At the r2SCAN+rVV10 level, the reaction O-Ge(OEt)3* + H2O → O-Ge(OH)(OEt)2* + EtOH (co-reactant's ligand exchange; following O-H* + Ge(OEt)4 → O-Ge(OEt)3* + EtOH; the grafted Ge is bonded to one O of the surface) on (101)-oriented alpha-cristobalite SiO2 with a silanol number of 4.9 OH/nm2 (all single silanols) (slab area 1.63 nm² per cell) shows a lower bound on the transition state's imaginary frequency of 489 cm-1.